1. BaLaMn2O6 (P4/mmm), (001) surface, ending in Mn over 2 O and, on the other side, ending in BaO over Mn: DFT (r2SCAN) mean surface excess energy per unit area 1.05 J/m^2, average tensile surface stress (τ_11 + τ_22)/2 2.6 N/m
2. La₅Ru₂ (001) (C2/c, No. 15), La termination above La and La and, on the other side, La termination above La and Ru: DFT (r2SCAN) mean surface excess energy per unit area 0.88 J/m^2, average tensile surface stress (τ_11 + τ_22)/2 0.7 N/m
3. ordered Hf₀.₈₇₅Zr₀.₁₂₅O₂ (001) (P-1, No. 2), 2 O termination above 2 Hf, 2 O, 2 O, 2 Hf, 2 O, 2 O and HfZr and, on the other side, 2 O termination above HfZr: DFT (r2SCAN) mean surface excess energy per unit area 1.60 J/m^2, energy of occupied surface states above the valence band maximum 0.18 eV, average tensile surface stress (τ_11 + τ_22)/2 1.7 N/m
4. BaAs₂ (011) (Pc, No. 7), Ba termination above As and As and, on the other side, As termination above As and As: r2SCAN+rVV10 mean surface excess energy per unit area 0.65 J/m^2, average tensile surface stress (τ_11 + τ_22)/2 0.9 N/m
5. cubic BaSnO3 (Pm-3m), (100) surface, ending in SnO2 over BaO and, on the other side, ending in BaO over SnO2: DFT (r2SCAN) mean surface excess energy per unit area 1.21 J/m^2, energy of occupied surface states above the valence band maximum 0.30 eV, offset of the empty surface band minimum below the bulk CBM 0.70 eV, average tensile surface stress (τ_11 + τ_22)/2 2.1 N/m
6. Y₂FeGaC (001) (P4/mmm, No. 123), Y₂C termination above FeGa and, on the other side, FeGa termination above Y₂C: DFT (r2SCAN) mean surface excess energy per unit area 1.69 J/m^2, average tensile surface stress (τ_11 + τ_22)/2 0.8 N/m
7. La₃Al₄Ge₆ (0001) (P-3m1, No. 164), Al termination above Ge and La: DFT (r2SCAN) mean surface excess energy per unit area 0.82 J/m^2, average tensile surface stress (τ_11 + τ_22)/2 1.5 N/m
8. WAl₅ (0001) (P6₃22, No. 182), 3 Al termination above WAl₂ and, on the other side, WAl₂ termination above 3 Al: DFT (r2SCAN) mean surface excess energy per unit area 1.74 J/m^2, average tensile surface stress (τ_11 + τ_22)/2 3.7 N/m